Within ωB97X-D3(BJ), the reactant complex of the gas-phase ligand exchange TaHI4 + BH3 → TaH2I3 + BH2I (singlet) is found to have a Mayer bond order for the additional inter-reactant H-B bond of 0.58 and a net Hirshfeld charge on the first reactant moiety of 0.07 e.